DFT results

Within r²SCAN+rVV10 with HSE06 band edges, P on Se's site in Si2Se (space group Cmcm) (in the growth that favours it most) is found to have a defect formation energy E^f for a mid-gap Fermi level of 1.01 eV.

Cu vacancy in CuAlS2 (space group P-4m2) (in the growth that favours it most) was studied in r²SCAN with HSE06 band edges, where its defect formation energy E^f for a mid-gap Fermi level equals -0.53 eV.

The H interstitial in wurtzite-kesterite Ag₂ZnSiS₄ (in the growth environment that most promotes this defect) was studied in r²SCAN with HSE06 band edges, where its defect formation energy E^f for a mid-gap Fermi level equals 1.55 eV.

Within r²SCAN+rVV10 with HSE06 band edges, interstitial Sc in Sc2TeS2 (space group Immm) (in the growth that favours it most) (remark: further charges may be stable) is found to have a defect formation energy E^f for a mid-gap Fermi level of 0.17 eV.

Within r²SCAN with HSE06 band edges, substitutional Ga on the Be site in wurtzite BeSe (space group P6₃mc) (in the growth environment that most promotes this defect) is found to have a defect formation energy E^f for a mid-gap Fermi level of 1.17 eV.

Within r²SCAN+rVV10 with HSE06 band edges, the Se vacancy in Bi₄(P₂Se₆)₃ (space group P1̄) (Wyckoff position 2i (0.17, 0.78, 0.3), at the chemical potential limit that most favours the defect) (remark: further charges may be stable) is found to have a defect formation energy E^f for a mid-gap Fermi level of 0.46 eV.

Substitutional Fe on the Sn site in Sn₂TeSe₆ (space group C2/m) (in the growth environment that most promotes this defect) was studied in r²SCAN+rVV10 with HSE06 band edges (remark: further charges may be stable), where its defect formation energy E^f for a mid-gap Fermi level equals 0.69 eV.

Within r²SCAN with HSE06 band edges, the Hg vacancy in HgCd₂O₃ (space group R3̄m) (chemical potentials set by the host's decomposition products) (remark: further charges may be stable) is found to have a defect formation energy E^f for a mid-gap Fermi level of 1.64 eV.

The Ge vacancy in AgCuGeSe₃ (space group Cc) (in the growth environment that most promotes this defect) was studied in r²SCAN with HSE06 band edges (remark: further charges may be stable), where its defect formation energy E^f for a mid-gap Fermi level equals 2.20 eV.

Substitutional La on the Sr site in monoclinic Sr₂SiO₄ (crystallographic site 4e at (0.31, 0.16, 0.08), synthesis conditions most favoring the defect) was studied in r²SCAN with HSE06 band edges (remark: further charges may be stable), where its defect formation energy E^f for a mid-gap Fermi level equals -0.64 eV.

C on O's site in Cu2MgO4 (space group I41/a) (in equilibrium with the phases into which the crystal would decompose) was studied in r²SCAN with HSE06 band edges (remark: further charges may be stable), where its defect formation energy E^f for a mid-gap Fermi level equals 7.41 eV.

A N-on-Bi antisite in antiperovskite Mg₃BiN (in the growth environment that most promotes this defect) was studied in r²SCAN with HSE06 band edges, where its defect formation energy E^f for a mid-gap Fermi level equals 2.79 eV.

Within r²SCAN+rVV10 with HSE06 band edges, the Ag vacancy in AgAlSiSe₄ (space group I4̄) (in the growth environment that most promotes this defect) (remark: further charges may be stable) is found to have a defect formation energy E^f for a mid-gap Fermi level of -0.30 eV.

Substitutional Al on the Ge site in Ag₂GeTeS₂ (space group Imm2) (in the growth environment that most promotes this defect) was studied in r²SCAN+rVV10 with HSE06 band edges, where its defect formation energy E^f for a mid-gap Fermi level equals 0.86 eV.

N on S's site in Ca2SiS4 (space group Pnma) (site 4c at 0.05 0.25 0.72, in the growth that favours it most) was studied in r²SCAN with HSE06 band edges, where its defect formation energy E^f for a mid-gap Fermi level equals 2.23 eV.

Substitutional Zr on the In site in InBr₃ (space group R3̄) (in the growth environment that most promotes this defect) was studied in r²SCAN+rVV10 with HSE06 band edges, where its defect formation energy E^f for a mid-gap Fermi level equals -0.39 eV.